Calculated properties

| Crystal | System | Theory | Remark | Result |
|---|---|---|---|---|
| elementary step AlF* → Al* + F* on Al/Ir-terminated IrAl(110) | - | harmonic transition-state theory on optB88-vdW//rev-vdW-DF2 | the same calculation in rev-vdW-DF2 missed its lab check on barriers | log10 of the forward rate constant in s⁻¹ (200 °C) -6.0; log10 of the forward rate constant in s⁻¹ (300 °C) -2.8; log10 of the forward rate constant in s⁻¹ (400 °C) -0.6; log10 of the backward rate constant in s⁻¹ (300 °C, per site at unit coverages) 10.6; log10 of the reaction probability per collision from the gas (300 °C) 0.0 |
| the reaction TaBr5(g) + 9/2 SiH3CH3(g) → TaSi2(s) + 5/2 SiBr2(g) + 27/4 H2(g) + 9/2 CH3(g) | - | CCSD(T) with measured sublimation enthalpies and rev-vdW-DF2's formation energy of the solid | - | reaction enthalpy at 298 K 10.86 eV |
| zincblende BN | P interstitial (P$_\text{i}$), q = +3, no scattering by free electrons or holes | HSE06 (partly with r²SCAN force constants) + T-matrix and Boltzmann transport | the same calculation in r2SCAN missed its lab check on dopants that give free carriers; the defect's scattering is probably a little low; from a small supercell, whose images affect the defect strongly | threshold defect concentration (lowering the lattice thermal conductivity at 300 K by 10%) 2.9e+18 cm⁻³; threshold defect concentration (lowering the lattice thermal conductivity at 300 K by 50%) 4.3e+19 cm⁻³ |
| reaction Me-amd* + O* → CH3NC(CH3)NCH2* + OH* on Ru(10-11) | Me-amd: N,N'-dimethylacetamidinate | r²SCAN+rVV10//rev-vdW-DF2 | not checked against measurements | reaction energy (each species adsorbed separately) 0.24 eV |